Computed values

At the SevenNet-0 (machine-learned potential) level, L12 TiAl3 (Pm-3m) (remark: without LO-TO splitting) shows a highest optical phonon frequency at Γ of 255 cm⁻¹.
At the r2SCAN level, Fe₄MgCaO₆ (C2/m) shows a net spin moment of 1.3 Bohr magnetons per atom.
According to r2SCAN, ZnCdMgO₃ (P3m1) (-1% biaxial strain in the (0001) plane) has a strain perpendicular to the (0001) plane of 0.761 %.
According to r2SCAN+D3(BJ), NbZrSe₄ (P2/m) has a minimum optical phonon frequency ω_min at the Γ point (imaginary modes negative) of 88.99 cm⁻¹.
At the TASK level, PdV₂CaO₈ (P3̄) shows a directional harmonic mean hole mass ⟨1/m_h*⟩⁻¹ of 4.092 m₀.
According to SevenNet-0 (machine-learned potential), Cs₃AsO₄ (cesium orthoarsenate) (P6₃) has an elastic stiffness coefficient c44 of 6.84 GPa, a polycrystalline Poisson's ratio ν (Hill average) of 0.335, a polycrystalline longitudinal elastic wave velocity v_l of 2.078 km/s, a speed of sound (shear waves, polycrystal) of 1.036 km/s and a Θ_D (elastic) of 110.0 K.
At the HSE06 level, Al₂CsKSi₂ (P4mm) shows a theoretical E_gap of 0.0 eV.
According to HSE06, Mg₂Cd₂SSe₃ (P3m1) (remark: doubtful: it includes the strain energy of another functional's geometry) has an E_f of -1.1 eV per atom.